{"formula": "gas-phase dissociative ionization e⁻ + SiMe3(hfac) → SiMe3 + hfac⁺ (rearranged) + 2 e⁻", "case": "hfac: hexafluoroacetylacetonato", "xc": "B2GP-PLYP-D3(BJ)//ωB97X-D3(BJ)", "remark": "not checked against measurements", "thermodynamic threshold (T = 0 K) [eV]": 14.72}
{"formula": "the gas-phase dissociative ionization e⁻ + BMe2(hfac) → BMe2 + hfac⁺ (rearranged) + 2 e⁻", "case": "hfac: hexafluoroacetylacetonato", "xc": "r2SCAN-D4//ωB97X-D3(BJ)", "remark": "not checked against measurements", "thermodynamic threshold (T = 0 K) [eV]": 15.48}
{"formula": "the gas-phase dissociative electron attachment e⁻ + Pt(CO)3(py) → Pt(CO)2(py)⁻ (as loosely held pieces) + CO", "case": "py: pyridine", "xc": "r2SCAN-D4//ωB97X-D3(BJ)", "remark": "not checked against measurements", "thermodynamic threshold (T = 0 K) [eV]": 0.08}
{"formula": "the gas-phase dissociative ionization e⁻ + MoCl4(NMe2) → MoCl4 + NMe2⁺ (rearranged) + 2 e⁻", "xc": "PBE0-D3(BJ)//ωB97X-D3(BJ)", "remark": "not checked against measurements", "thermodynamic threshold (T = 0 K) [eV]": 7.60}
{"formula": "gas-phase dissociative ionization e⁻ + SbH2(SMe) → SbH2 + SMe⁺ (rearranged) + 2 e⁻", "xc": "CCSD(T)//ωB97X-D3(BJ)", "remark": "not checked against measurements", "thermodynamic threshold (T = 0 K) [eV]": 10.21}
{"formula": "dissociative electron attachment to Pd(OH)(N,N'-dimethylacetamidinate) in the gas phase, giving Pd(OH)⁻ + the neutral N,N'-dimethylacetamidinyl radical", "case": "Me-amd: N,N'-dimethylacetamidinato", "xc": "r2SCAN-D4//ωB97X-D3(BJ)", "remark": "not checked against measurements", "thermodynamic threshold (T = 0 K) [eV]": 1.53}
{"formula": "gas-phase dissociative ionization e⁻ + Ir(dmae) → Ir⁺ + dmae + 2 e⁻", "case": "dmae: 2-dimethylaminoethoxo", "xc": "CCSD(T)//ωB97X-D3(BJ)", "remark": "not checked against measurements; a large triples correction; a ground state's spin is unsure", "thermodynamic threshold (T = 0 K) [eV]": 12.33}
{"formula": "gas-phase ion-pair formation e⁻ + CoCp(PMe3) → CoCp⁻ + PMe3⁺ + e⁻", "xc": "ωB97M-V//ωB97X-D3(BJ)", "remark": "not checked against measurements; a structure keeps a stray imaginary mode", "thermodynamic threshold (T = 0 K) [eV]": 9.00}
{"formula": "the gas-phase dissociative electron attachment e⁻ + ScCl3(thf) → ScCl3⁻ + THF", "case": "thf: tetrahydrofuran", "xc": "r2SCAN-D4//ωB97X-D3(BJ)", "remark": "not checked against measurements", "thermodynamic threshold (T = 0 K) [eV]": -0.19}
{"formula": "gas-phase dissociative ionization e⁻ + LaCl2(OSiMe3) → LaCl(OSiMe3) + Cl⁺ + 2 e⁻", "xc": "PBE0-D3(BJ)//ωB97X-D3(BJ)", "remark": "not checked against measurements", "thermodynamic threshold (T = 0 K) [eV]": 18.18}
{"formula": "gas-phase ion-pair formation e⁻ + Pt(MeCp)HMe2 → Pt(MeCp)Me2⁺ + H⁻ + e⁻", "xc": "r2SCAN-D4//ωB97X-D3(BJ)", "remark": "not checked against measurements", "thermodynamic threshold (T = 0 K) [eV]": 8.75}
{"formula": "gas-phase dissociative attachment (e + MgCl(NiPr2) → NiPr2⁻ + MgCl)", "xc": "B2GP-PLYP-D3(BJ)//ωB97X-D3(BJ)", "remark": "not checked against measurements", "thermodynamic threshold (T = 0 K) [eV]": 2.34}